Computed values

crystal	space group	system	theory	remark	result	lab value
SrCaAg2As2	P-3m1	-	PBEsol	-	average volume per atom 22.8 A^3/atom	-
TlGaO₂ (010)	#46	4.0 Å film	HSE06	-	conduction band minimum below the vacuum level 2.74 eV	-
Mg2SeI2	P-3m1	-	PBEsol+D3(BJ)	-	hole effective mass mh* harmonically averaged over directions 0.522 m_0	-
Cs₂SnCl₄Br₂ (100)	#139	3.8 Å film	LDA	doubtful: it includes the strain energy of another functional's geometry	γ_surf 0.18 J/m2	-
Ag4Al	I4/m	-	SevenNet-l3i5 (machine-learned potential)	-	incompressibility 91 GPa	-
RhPt₂B (100)	#59	5.6 Å film	HSE06	doubtful: the cells may differ in a second way, such as a distortion that only some of them made, so their differences needn't come from the stated change	E_vac − EF 5.33 eV	-
Fe₆Co₂PtNi	#99	-	LDA	-	electronic DOS in a window of about ±0.4 eV centered on the Fermi energy 1.145 states/eV per atom; degree of spin polarisation around EF -30.97 %; largest atomic spin magnetic moment 2.638 μB	-
Mg3Ir2RhIn3	P-62m	(10-10) surface, 6.6 Å film	HISS	doubtful: it includes the strain energy of another functional's geometry	γ_surf 1.48 J/m2	-
ordered Zr₀.₅Ti₀.₅SSe	#8	-	HSE06+D3(BJ)	-	calculated energy band gap 0.69 eV	-
InAuZrTe3	-	(010) film, about 8 Å thick (on the ordered crystal's own axes)	MS1	-	calculated energy band gap 0.00 eV	-
Pt₆Ni₅Al (100)	#12	19.4 Å film	HSE06	-	electronic DOS in a window of about ±0.2 eV centered on the Fermi energy 0.265 states/eV per atom; degree of spin polarisation around EF -12.42 %; largest atomic spin magnetic moment 1.357 μB	-
CaAsP2	P-1	-	HSE06	-	calculated lowest direct band-gap energy E_dir 0.404 eV	-
ordered Mg₀.₂₅Zn₀.₇₅Se₀.₇₅Te₀.₂₅	#160	zinc-site copper (Cu_Zn) (site 3 of 3), 1 in 12	PBEsol	-	ΔE_sub 0.99 eV	-
ordered CaBiO₂I₀.₅Br₀.₅	#6	-	HSE06	doubtful: it includes the strain energy of another functional's geometry	ΔE_mix vs. Cmcm CaBiO₂I and Cmcm CaBiO₂Br 2.771 meV per atom	-
anticotunnite magnesium silicide (001)	-	8.0 Å film	EV93	-	calculated energy band gap 0.00 eV	bulk Mg2Si (antifluorite, Fm-3m): band gap = 0.77 eV (0 K)
Ca2Cu3Ga	P63/mmc	-	BEEF-vdW	-	electronic DOS in a window of about ±0.4 eV centered on the Fermi energy 0.460 states/eV per atom	-
Cu₂HgGeS₂Te₂	#42	-	MACE-MPA-0 (machine-learned potential)	-	G_VRH 15.58 GPa; modulus of elasticity (Hill average) 42.06 GPa; isotropic Poisson ratio (VRH) 0.349; longitudinal wave speed cL in a polycrystal 3.363 km/s; transverse wave speed cT in a polycrystalline solid 1.618 km/s; elastic Debye temperature θD 185.0 K	-
HfGeSe (100)	#129	7.4 Å film	HSEsol+SOC	-	ionization potential 4.66 eV	-
LaRhPdSbAs	-	(100)-oriented slab, about 9 Å thick (on the ordered crystal's own axes)	rMGGAC	-	E_vac − EF 4.12 eV	-
LT-TiPtGe	-	germanium-site ruthenium (Ru_Ge), 1 in 8	HSE06	doubtful: it includes the strain energy of another functional's geometry	ΔE_sub 4.06 eV	-
sodium hexachloropalladate(IV) (Na₂PdCl₆)	#148	2D sheet, 4 layers	rVV10	-	cleavage energy 0.29 J/m2	-
molybdenum tetrabromide (MoBr₄)	#12	-	vdW-DF	-	largest atomic spin magnetic moment 0.811 μB	-
La₂Ir₄GaSi₃	#21	lanthanum-site gadolinium (Gd_La), 1 in 6	HSE06	-	ΔE_sub -0.02 eV	-
Y₆Sb₅Se	#12	neutral nitrogen interstitial defect (Nᵢ), 36-atom cell, from the pure elements	r2SCAN+SOC	doubtful: it includes the strain energy of another functional's geometry	energy of formation 0.26 eV	-
W₈Mo	#139	neutral nitrogen interstitial defect (Nᵢ), 27-atom cell	r²SCAN	-	electronic DOS in a window of about ±0.4 eV centered on the Fermi energy 0.514 states/eV per atom	-
CsNiC2N2Cl	I4/mmm	neutral Cs vacancy, 28-atom cell, from the pure elements	r²SCAN	-	energy of formation 4.64 eV	-
Sc2Cu2Sn	P4/mbm	-	PET-MAD-S 1.6 (machine-learned potential)	-	incompressibility 81 GPa	-
Na₃Ca₃AlSb₄	#186	-	r²SCAN	-	calculated largest eigenvalue gap in the neighborhood of the Fermi level 0.811 eV; calculated energy gap between occupied and unoccupied states 0.811 eV	-
Sc2Te3	Fddd	(100) surface, 6.1 Å film	HSE06	-	γ_surf 0.67 J/m2	-
Mg₃HfPd₄	#123	neutral magnesium antisite on the palladium site (Mg_Pd) (next to 8 Mg and 6 Pd), 32-atom cell	LDA	-	electronic DOS in a window of about ±0.4 eV centered on the Fermi energy 0.477 states/eV per atom	-
CsRbPdSe2	Imm2	(010) surface, 19.0 Å film	HSE12	-	calculated energy band gap 1.52 eV	-
CsAgO	#139	neutral copper interstitial defect (Cuᵢ), 36-atom cell, from the pure elements	r2SCAN+rVV10	doubtful: it includes the strain energy of another functional's geometry	energy of formation 0.96 eV	-